Calculated properties

- gaseous WCl5(NiPr2), name: pentachloro(diisopropylamido)tungsten: ωB97M-V//ωB97X-D3(BJ) W 5d component of the MO hosting the attached electron after geometry relaxation of the anion 68 %, Cl 3p component of the MO hosting the attached electron after geometry relaxation of the anion 26 %, root-mean-square orbital radius r_rms of the excess electron (relaxed anion) 1.7 Å